[PET-MAD-S 1.6 (machine-learned potential)] ordered Zn0.5Hg0.5Te [P3m1]: ΔE_f = -0.38 eV atom⁻¹
[SevenNet-l3i5 (machine-learned potential)] LuTaO4 [Pnc2]: ΔE_f = -3.26 eV atom⁻¹
[WC] VWTi2O8 [Cmmm] (remark: not the ground state): ΔE_f = -2.84 eV atom⁻¹
[DFT (PBEsol)] ordered ZnS0.6Se0.4 [Cm]: ΔE_f = -0.76 eV atom⁻¹
[PET-OMat-S (machine-learned potential)] AlB2N3 [Cmcm] (remark: doubtful: it includes the strain energy of another functional's geometry): ΔE_f = -0.95 eV atom⁻¹
[PET-OMat-S (machine-learned potential)] Al2InScN4 [P2/m]: ΔE_f = -0.94 eV atom⁻¹
[DFT (PBEsol)] Pb2CaSrO6 [I-42m]: ΔE_f = -1.77 eV atom⁻¹
[PET-OMat-S+D3(BJ) (machine-learned potential)] ordered In0.5Ga0.5S [P-6m2]: ΔE_f = -0.64 eV atom⁻¹
[SevenNet-l3i5 (machine-learned potential)] AlMoCo6 [P-6m2]: ΔE_f = -0.17 eV atom⁻¹
[PBE+D3(BJ)] ordered Al0.5In0.5 [Fd-3m] (remark: doubtful: it includes the strain energy of another functional's geometry): ΔE_f = 0.21 eV atom⁻¹
[SevenNet-0 (machine-learned potential)] MgZn2CdO4 [Pm]: ΔE_f = -1.64 eV atom⁻¹
[r2SCAN meta-GGA] V2S2SeTe [P3m1] (remark: doubtful: it includes the strain energy of another functional's geometry): ΔE_f = -0.78 eV atom⁻¹
[DFT (PBEsol)] ZrHfBaSrO6 [P4/mmm]: ΔE_f = -3.45 eV atom⁻¹
[DFT-LDA] AlVTe4 [P-6m2] (remark: doubtful: it includes the strain energy of another functional's geometry): ΔE_f = -0.18 eV atom⁻¹
[PET-OMAD-S (machine-learned potential)] CdPbS2 [Cm]: ΔE_f = -0.54 eV atom⁻¹
[SevenNet-l3i5 (machine-learned potential)] La2ZrN2S2 [P-6m2]: ΔE_f = -1.43 eV atom⁻¹